DFT results

We ran GGA-PBEsol on the monoclinic Ir2MnTe6(010) surface (C2/m) (t_film = 4.0 Å) and found that its work function is 4.48 eV.

We ran r2SCAN+SOC on the tetragonal La4RhPd(101) surface (P4/mcc) (t_film = 7.1 Å) and found that its work function is 2.74 eV.

When the tetragonal Ti4Mo(100) surface (I4/m) (t_film = 7.2 Å) is calculated with HISS, the work function is 3.73 eV.

When the orthorhombic MoPd2(100) surface (Cmcm) (t_film = 8.2 Å) is calculated with r²SCAN, the work function is 4.98 eV.

When the hexagonal Zr3RhPd2Al3(10-10) surface (P-62m) (t_film = 6.2 Å) is calculated with GGA-PBEsol, the work function is 3.66 eV.

We ran BEEF-vdW on the rhombohedral CaIrGaAl(11-20) surface (R3m) (t_film = 12.8 Å) and found that its work function is 4.21 eV.

When the (101) surface of Nb4VGa3 (I4/mcm) (4.4 Å film) is calculated with GGA-PBEsol, the work function is 4.01 eV.

When a (10-10)-oriented slab of FePt2 (thickness: approx. 15 Å) is calculated with HSE, the work function is 4.54 eV.

When the (110) surface of Mn4Co3Ni (P4/mmm) (4.0 Å film) is calculated with r2SCAN+rVV10, the work function is 3.95 eV.

We ran GGA-PBEsol on the tetragonal Fe3Co(100) surface (P4/nmm) (t_film = 7.0 Å) and found that its work function is 4.01 eV.

We ran GGA-PBEsol on the monoclinic Ti2HgBr4(010) surface (C2/m) (t_film = 8.6 Å) and found that its work function is 4.04 eV.

When the tetragonal V4SiSb2(101) surface (I4/mcm) (t_film = 10.5 Å) is calculated with GAM, the work function is 4.09 eV.

When the (100) surface of Zr2AgAl2 (P4/mbm) (6.6 Å film) is calculated with r²SCAN, the work function is 3.76 eV.

When the orthorhombic NbNiAs(001) surface (Pnma) (t_film = 3.6 Å) is calculated with HSE, the work function is 3.85 eV.

When the (110) surface of Y5Cu4Al (P4/mmm) (4.9 Å film) is calculated with r²SCAN, the work function is 3.18 eV.

When the rhombohedral PtAu8Ag6(0001) surface (R-3) (t_film = 11.6 Å) is calculated with r2SCAN+SOC, the work function is 4.96 eV.